Calculated properties

Within PBEsol, the Hf-Zr-Ni-Au compound HfZrNi$_{2}$Au (No. 65) (+2% biaxial strain in the (001) plane) is found to have a strain energy E$_{s}$ of 8.909 meV atom⁻¹ and an average in-plane stress (tensile positive) of 4.257 GPa.